{"formula": "Cd₃HgTe₄", "sg": "Pmm2, No. 25", "case": "neutral Cd antisite on the Hg site, pure-element reservoirs, 32-atom supercell", "xc": "hybrid DFT (HSE06)", "energy of formation [eV]": -0.7}
{"formula": "KNaIn₂I₄", "sg": "P2/m, No. 10", "case": "neutral Ar in an interstitial position, pure-element reservoirs, 32-atom supercell", "xc": "PET-MAD-S 1.6 (machine-learned potential)", "energy of formation [eV]": 0.8}
{"formula": "Hf₃ZrPd₂", "sg": "P4mm, No. 99", "case": "neutral Zr antisite on the Hf site (next to 5 Hf, 4 Pd and 4 Zr), pure-element reservoirs, 24-atom supercell", "xc": "DFT-PBEsol", "energy of formation [eV]": 0.1}
{"formula": "Cd₄HgZnTe₆", "sg": "R3, No. 146", "case": "neutral Te antisite on the Cd site (site 1 of 2), pure-element reservoirs, 24-atom supercell", "xc": "PET-OMAD-S (machine-learned potential)", "energy of formation [eV]": 2.2}
{"formula": "YZnAsO", "sg": "R-3m", "case": "neutral Y vacancy, 32-atom cell, from the pure elements", "xc": "DFT (r2SCAN)", "energy of formation [eV]": 7.2}
{"formula": "potassium manganese trichloride (KMnCl₃)", "sg": "P-1, No. 2", "case": "neutral Mn vacancy, pure-element reservoirs, 30-atom supercell", "xc": "DFT-PBEsol", "energy of formation [eV]": 2.4}
{"formula": "Ru₆CoCuAl₈", "sg": "P4/mmm, No. 123", "case": "neutral Ru vacancy (site 4 of 4), pure-element reservoirs, 32-atom supercell", "xc": "hybrid DFT (HSE06)", "remark": "doubtful: it includes the strain energy of another functional's geometry", "energy of formation [eV]": 1.5}
{"formula": "Ba₂SrCa", "sg": "P4mm, No. 99", "case": "neutral Ba self-interstitial, pure-element reservoirs, 32-atom supercell", "xc": "DFT-PBEsol", "energy of formation [eV]": 1.5}
{"formula": "indium orthophosphate (InPO₄)", "sg": "I4₁/amd, No. 141", "case": "neutral P vacancy, pure-element reservoirs, 36-atom supercell", "xc": "DFT (r2SCAN)", "energy of formation [eV]": 12.9}
{"formula": "SrPd₃P", "sg": "C2/m, No. 12", "case": "neutral P self-interstitial, pure-element reservoirs, 30-atom supercell", "xc": "DFT-PBEsol", "energy of formation [eV]": 0.7}
{"formula": "Ti3W", "sg": "Cmcm", "case": "neutral Ti vacancy (14-fold site), 32-atom cell, W-rich", "xc": "hybrid DFT (HSE06)", "remark": "doubtful: it includes the strain energy of another functional's geometry", "energy of formation [eV]": 2.0}
{"formula": "Sc₆Sb₂P", "sg": "P-62m, No. 189", "case": "neutral Sb vacancy, pure-element reservoirs, 27-atom supercell", "xc": "DFT (r2SCAN)", "energy of formation [eV]": 4.0}